1. the reaction MoOF4* → MoF4* + O* on Mo(110) precovered with 14.3 Al per nm², 1.12 nm² cell: optB88-vdW//rev-vdW-DF2 (remark: the same calculation in rev-vdW-DF2 missed its lab check on clean surfaces' barriers; the barrier may be far too high, as the path may not begin at the reactant's lowest pose; the barrier may be far too high, as the top wasn't joined to the reactant; no saddle, as the path falls straight to the products) highest energy on the proposed pathway, relative to the vapor-phase reactant -3.19 eV
2. dissociation of adsorbed RuOF4 into adsorbed RuF4 and O on Si-precovered Ru(0001) (11.8 Si atoms per nm²), surface cell area 1.02 nm²: optB88-vdW//rev-vdW-DF2 (remark: the same calculation in rev-vdW-DF2 missed its lab check on clean surfaces' barriers; the layer has a lower arrangement that the search missed; the surface itself rearranges; no saddle was found on the path; further bonds break past the saddle) highest energy on the proposed pathway, relative to the vapor-phase reactant -7.01 eV, shift in the gas-referenced energy maximum of the proposed path relative to the clean surface -2.37 eV